bond scission in WO2* giving WO* + O* on Si-terminated tetragonal WSi2(112) after adsorption of an additional 16.9 Si atoms nm⁻², 1.24 nm² surface supercell | rev-vdW-DF2 (remark: this method puts whole depositions too far uphill; the surface itself rearranges; an adsorbed state may be short-lived; the layer rearranges into a lower form than its reference; the layer has a lower arrangement that the search missed) | ΔEr (each adsorbed species calculated separately): -1.05 eV
reaction Zr(MeCp)(CH3)* → Zr(CH3)* + (MeCp)* on Si-terminated ZrSi2(021) (axes c < a < b) | RPBE//rev-vdW-DF2 (remark: this method puts whole depositions too far uphill) | ΔEr (each adsorbed species calculated separately): 1.09 eV
β-Ga2O3(010) surface without terminating groups, etch step *OH + *OH → *O + H2O(g) (H2O forming from OH and a neighbouring OH; once the site has reacted with 2 HF), 1.37 nm² supercell | HSE06-D3(BJ)//r²SCAN+rVV10 (remark: not checked against measurements; the initial surface may have a lower form; the product is barely a minimum; the surface is metastable, as it has a lower form) | reaction energy to the pre-desorption adsorbed state: 1.78 eV
uncovered Co(0001) surface, reaction AlMe* → Al* + Me* (further dissociation; following AlMe3 → AlMe2* + Me* and then AlMe2* → AlMe* + Me*; the grafted Al is bonded to three Co of the surface), surface cell area 0.84 nm² | rev-vdW-DF2//r²SCAN+rVV10 (remark: not checked against measurements) | ΔE_rxn: 0.74 eV
surface reaction CH3N* → CH3* + N* over θ-CuAl2(101) (Al/Cu termination) | rev-vdW-DF2 (remark: not checked against measurements; the surface itself rearranges) | ΔEr (each adsorbed species calculated separately): -0.41 eV
hydroxylated m-HfO2(-111) with 2.3 terminal and 2.3 bridging OH groups per nm², reaction O-H* + NiCp2 → O-Ni(C5H5)* + CpH (first ligand exchange), surface cell area 1.31 nm² | rev-vdW-DF2//r²SCAN+rVV10 (remark: not checked against measurements; a structure isn't fully relaxed) | reaction energy from separated reactants to separated products: -0.06 eV | desorption energy of the gaseous product: 0.44 eV
HfSiO4 (amorphous), reaction Si-O + CH3OH → Si-OCH3 + H-O of one molecule with one Si-O bond, at a representative 1.66 Å Si–O bond, with the attacked Si coordinated by 4 O, and the leaving O by 1 Si and 2 Hf at 100° and 101° to that bond | r²SCAN+rVV10 (remark: this method missed its lab check on reaction energies; a learned potential made the glass; other bonds change too; the search is unsure in glasses with a metal) | reaction energy ΔE referenced to the isolated molecule and the bare glass, negative if favorable: 0.74 eV
reaction Ni(iPr-dad)2* → Ni(iPr-dad)* + iPr-dad* on Al-terminated NiAl(100), iPr-dad: 1,4-diisopropyl-1,4-diazabutadiene | RPBE//rev-vdW-DF2 (remark: this method puts whole depositions too far uphill) | ΔEr (each adsorbed species calculated separately): -4.47 eV